crystal	symmetry	system	method	shortest N-Ru interatomic distance [angstrom]
hexagonal Ru	P6<sub>3</sub>/mmc	Ta_Ru-N_i pair, 96-site supercell, 2.05 Å apart, sharing 4 host neighbours, N beside 5 Ru	DFT (r2SCAN)	1.97